Calculated properties

| crystal | case | method | remark | calculated mean energy of the lowest impurity band in the gap (above the valence band edge) [eV] | calculated bottom of the lowest impurity band in the gap (above the valence band edge) [eV] | calculated top of the lowest impurity band in the gap (above the valence band edge) [eV] | filling of the lowest impurity band in the gap [%] | share on Pb of the lowest impurity band in the gap [%] | share on Pb's neighbors of the lowest impurity band in the gap [%] |
|---|---|---|---|---|---|---|---|---|---|
| 3C-SiC:Pb (F-43m, [Pb] = 1.5×10²¹ cm⁻³, 3.12% of C sites) | neutral dopants arranged periodically, fixed undoped r2SCAN cell, without spin-orbit interaction | LAK on r2SCAN geometries | not checked against measurements; the valence band edge is ill-defined | 0.77 | 0.62 | 1.30 | 100 | 33 | 23 |